First-principles data

- monoclinic C₄H₂N₂NiO₅S (P2₁): r2SCAN+rVV10 electron mass (along b) 6.1 m_e, electron mass (along a) 36 m_e